DFT results

PET-OMat-S (machine-learned potential) run on As2TeSeBr2 in #1 (remark: doubtful: it includes the strain energy of another functional's geometry) finished: relative energy vs. the Pm ordering with 46% heteroatomic pairs = 82.62 meV atom⁻¹
RPA@r²SCAN run on ZnAl2SnN4 in #6, Pm ordering, 62% unlike pairs finished: relative energy vs. the Pm ordering with 46% heteroatomic pairs = 2.973 meV atom⁻¹
r²SCAN run on ScGaAl2N4 in Cm finished: relative energy vs. the Pm ordering with 46% heteroatomic pairs = -2.174 meV atom⁻¹